First-principles data

We ran HSE on an N dangling bond (backed by two Ga and one Al) near the interface of Si3N4 on the polar faces of Al0.25Ga0.75N (1.0 Å into the Al0.25Ga0.75N from interface 2, the N face, (000-1), of Al0.25Ga0.75N against Si3N4, total charge 0, reaction: N• + H2 → N-H + H) (remark: one path at one site in one model; the dangling bond's spin starts on another atom; the bonds that change differ from those named; the released atom ends up bonded, not free; an end point may not be fully relaxed; more than one step, with one saddle converged; the path dips below its start; not checked against measurements) and found that its forward barrier is 0.23 eV.

When interstitial S in TiN (space group Fm-3m) (most stable site, S takes a site of N and pushes that atom out, S next to 6 Ti and 6 N, host N displaced off the lattice sites, S taken from H2S with release of H2) is calculated with RPBE on rescaled r²SCAN geometries (remark: not checked against measurements; the small cell strains the interstitial, raising its energy), the solution energy (without zero-point energy) is 7.27 eV and the solution energy (with zero-point energy from r2SCAN) is 7.22 eV.

We ran HSE06 + Boltzmann transport with a constant relaxation time on La₃Ni₄Si₄ (space group Immm) (r2SCAN structure, axes a < b < c) (remark: the same calculation in r2SCAN missed its lab check on Hall coefficients for a constant mean free path; a component's sign depends on the scattering that is assumed) and found that its ordinary weak-field Hall coefficient at 295 K (negative if electron-like) (field along a) is 2.60 ×10⁻¹⁰ m³/C, its ordinary weak-field Hall coefficient at 295 K (negative if electron-like) (field along b) is 4.80 ×10⁻¹⁰ m³/C, its ordinary weak-field Hall coefficient at 295 K (negative if electron-like) (field along c) is -1.18 ×10⁻¹⁰ m³/C and its ordinary weak-field Hall coefficient at 295 K (negative if electron-like) (averaged over directions) is 2.08 ×10⁻¹⁰ m³/C.

We ran r²SCAN on an O atom (bonded to 2 Ga and 1 Zn at 1.88 to 1.97 Å) in amorphous InGaZnO4 of low density (4.75 g/cm³) (defect-free, quenched sample 4) (remark: such values missed their lab check; a learned potential made the glass) and found that its quadrupole coupling C_Q of ¹⁷O is 4.22 MHz and its field-gradient asymmetry η is 0.73.

When a Cl atom (bonded to 3 Cu of the surface) of reacted SiCl2 (split into ClSi (on Cu) and Cl (on Cu)) on bare Cu(111) (coverage 1.14 per nm²) is calculated with r²SCAN+rVV10 (remark: other products may be lower), the shortest bond length Cl-Cu (to the surface) is 2.35 Å, the longest bond length Cl-Cu (to the surface) is 2.37 Å and the height above the adsorbate-free surface's top heavy atom is 1.9 Å.

When an isolated slab of 5 cation layers cleaved from bulk Fm-3m fluorite CeO₂ parallel to (111) (with 3 H2O taken up on each face per 51 Å² cell) is calculated with r²SCAN+rVV10 (remark: not checked against measurements; sensitive to the arrangement of H), the mean bond length of O bound to 3 cations (at the face with the lower vacuum level) is 2.29 Å, the mean Bader charge of O bound to 3 cations (at the face with the lower vacuum level) is -1.15 e, the mean bond length of O bound to 4 cations (at the face with the lower vacuum level) is 2.35 Å, the mean Bader charge of O bound to 4 cations (at the face with the lower vacuum level) is -1.18 e, the mean bond length of OH bound to 1 cation (at the face with the lower vacuum level) is 2.39 Å and the mean Bader charge of OH bound to 1 cation (at the face with the lower vacuum level) is -0.69 e.

When a coherent, periodic (001) multilayer of perovskite-phase SrTiO₃ and SrSnO₃ (1 and 1 cation planes in turn, stress-free, space group P1, pseudocubic axes a ≤ b) is calculated with PBEsol on r²SCAN+rVV10 geometries (remark: this method missed its lab check; its symmetry isn't settled), the optical permittivity along a is 5.09, the optical permittivity along b is 5.10 and the optical permittivity along c is 5.04.

We ran GGA-PBEsol on CaF2-type NiSi₂ and found that its lattice constant a is 5.390 Å. Measurements on NiSi2 (Fm-3m) find a = 5.4 Å (C1).

When a Na_Y center in YAl₃N₄ (space group Cm) (an ordered alloy) is calculated with r²SCAN (remark: this charge state isn't settled), the distance from the Na atom to its nearest neighbour, N (charge +2) is 2.09 Å, the displacement of the Na atom from the lattice site (charge +2) is 0.48 Å, the distance from the Na atom to its nearest neighbour, N (charge +1) is 2.09 Å and the displacement of the Na atom from the lattice site (charge +1) is 0.51 Å.

When the aqueous species IrCl₅(H₂O)⁻ (octahedral, doublet) is calculated with ωB97M-V/SMD//B3LYP-D4 with no outer waters, the intrinsic atomic orbital charge on Ir is 1.23 e, the mean intrinsic atomic orbital charge per Cl ligand is -0.49 e, the intrinsic atomic orbital charge on the water ligand is 0.20 e, the intrinsic atomic orbital charge on the most positive H is 0.441 e and the spin population on Ir is 0.80.

When Mn impurity at the Σ9 (114)[11̄0] symmetric tilt grain boundary in body-centered cubic Mo (one solute atom per 0.84 nm²) is calculated with r²SCAN (remark: this method missed its lab check), the segregation energy from a substitutional site in bulk Mo (negative if bound) (most stable site) is -0.61 eV.

We ran DD-RSH-CAM on an As_O center in ZrO₂ (space group P4₂/nmc) and found that its distance from the As atom to its nearest neighbour, O (charge +7) is 1.77 Å, its displacement of the As atom from the lattice site (charge +7) is 1.67 Å, its distance from the As atom to its nearest neighbour, O (charge +1) is 1.88 Å, its displacement of the As atom from the lattice site (charge +1) is 0.42 Å, its distance from the As atom to its nearest neighbour, Zr (charge -1) is 2.46 Å and its displacement of the As atom from the lattice site (charge -1) is 0.39 Å.